Calculated properties

compound & space group & case & functional & average outward movement of the atoms coordinating the defect site [Å] & maximum change in position of a host atom [Å] \\
\hline
NbS$_{7}$SeW$_{3}$ & Pm, monoclinic & neutral S monovacancy (V$_{S}$) (site 7 of 7), cell size N$_{atoms}$ = 24 & PBE+D3(BJ) & -0.050 & 0.087 \\
half-Heusler YAuSn & F-43m & neutral Sn-on-Au antisite, 24-atom cell & r²SCAN & 0.116 & 0.133 \\
Mg$_{2}$O$_{5}$Zn$_{3}$ & R3m, rhombohedral & neutral Mg monovacancy (V$_{Mg}$) (site 1 of 2), cell size N$_{atoms}$ = 30 & GGA-PBE & 0.295 & 0.325 \\
BiSbSe$_{2}$Te & R3m, rhombohedral & neutral Sb-on-Te antisite defect (Sb$_{Te}$), cell size N$_{atoms}$ = 35 & r2SCAN+D3(BJ) & -0.073 & 0.147 \\